vanadium molybdenum boride VMo<sub>3</sub>B<sub>4</sub> (Pm) by DFT (PBEsol) -> density of states within about 0.4 eV of the Fermi level 0.505 states/eV per atom
Mn<sub>6</sub>SiC<sub>2</sub>F<sub>6</sub> (P-31m) by HSE06 hybrid DFT -> calculated band gap 0.0 eV